Computed values

formula  symmetry  case  functional  remark  result
MgZnSiO4  #74  -  PBEsol  -  calculated widest gap near the Fermi level 2.774 eV; calculated gap between filled and empty levels 2.774 eV
Pb3S2Se  #164  -  PBEsol  -  shear modulus (Hill average) 32.11 GPa; Young's modulus (Hill average) 81.32 GPa; elastic constant C11 98.96 GPa; elastic constant C12 30.03 GPa; elastic constant C13 45.31 GPa; elastic constant C33 82.97 GPa
K2TaNbO6  #225  neutral potassium interstitial, 30-atom host supercell  PBE  -  largest shift of a host atom 0.464 Å
As4P3Br3  -  neutral vacancy on the phosphorus sublattice (site 2 of 3) in a sheet, 30-atom host supercell  PBE  -  height between the outermost atoms 4.822 Å; mean outward shift of the defect site's first shell of neighbours -0.101 Å; largest shift of a host atom 1.988 Å
InSc2AlN4  P-4m2  neutral Al vacancy, 32-atom cell  r²SCAN  -  net spin moment of the cell 0.999 μB; largest spin moment on one atom 0.171 μB
BaSrBi5Sb  P4/mmm  -  PBEsol  doubtful  density of states within about 0.4 eV of the Fermi level 0.555 states/eV per atom
magnesium titanate (MgTiO3)  #12  (100) facet, 19.0 Å thick  PBE  -  ionization potential 7.6 eV
PbSnTe2 (110) surface  #123  6.4 Å thick  PBEsol  -  surface energy 0.2 J/m2
Ga4AlP5  #119  -  MACE-MPA-0+D3(BJ) (machine-learned potential)  -  formation energy -0.4 eV/atom
W2SeTe3  #156  neutral vacancy on the selenium sublattice, 24-atom supercell, elemental reference states  LDA  doubtful: it includes the strain energy of another functional's geometry  formation energy 3.9 eV
Y2GaAlN4 (010) surface  #8  7.0 Å thick  r²SCAN  -  electron affinity 1.8 eV
ZrTi3Si4  Pm  V substituting for Ti (site 3 of 3), 16.7% V  PBE  -  density of states within about 0.4 eV of the Fermi level 0.465 states/eV per atom